| Formula | Symmetry | Case | Functional | Remark | ΔE_f [eV] |
|---|---|---|---|---|---|
| HfMoN2 | P-6m2, no. 187 | neutral Mo vacancy defect (Vac_Mo), 36-atom cell, from the pure elements | DFT (PBEsol) | doubtful: it includes the strain energy of another functional's geometry | -0.16 |